the tetragonal Fe₂CoAl(110) surface in P4/mmm (t_film = 7.7 Å) was studied in DFT-PBEsol, where its density of states N(E) averaged over approximately EF ± 0.2 eV equals 1.011 states/eV per atom, its spin polarisation in the vicinity of the Fermi level equals -59.79 % and its maximum site-projected spin moment equals 2.435 Bohr magnetons. the rutile TiO₂(110) surface (t_film = 9.7 Å) was studied in DFT-PBEsol, where its conduction band minimum below the vacuum level equals 6.0 eV. Experimentally, TiO2 (rutile, P42/mnm) has an electron affinity of 3.9 eV (approximate). the hexagonal TiTaSi₂(010) surface in P6̄m2 (t_film = 8.7 Å) was studied in DFT-PBEsol, where its surface energy per unit area equals 2.1 J/m². the tetragonal Ti₂PdZn(110) surface in P4mm (t_film = 4.5 Å) was studied in PET-OMat-S (machine-learned potential), where its surface energy per unit area equals 1.5 J/m². the wurtzite AlP(101̄0) surface (t_film = 13.5 Å) was studied in AM05, where its IP equals 5.6 eV. Within rev-vdW-DF2, In_Mo (next to 6 Te) in trigonal ordered MoS₀.₅Te₁.₅ in P3̄m1 (1-in-12 replacement) (remark: doubtful) is found to have a substitution energy E_sub of 3.2 eV. Within PET-MAD-S 1.6+D3(BJ) (machine-learned potential), Bi_W in hexagonal ordered W₀.₅Mo₀.₅S₂ in P6̄m2 (1-in-4 replacement) is found to have a substitution energy E_sub of 5.8 eV. Within DFT (LDA), monoclinic Hf₂ZrS₃Se₃ in Cm (remark: doubtful) is found to have an effective mass of electrons of 0.47 m₀.